hybrid DFT (HSE06) gives a thin (110)-oriented layer of AlRh₂Ta (film thickness ~10 Å) a DOS within ~0.2 eV of EF of 0.487 states/eV per atom.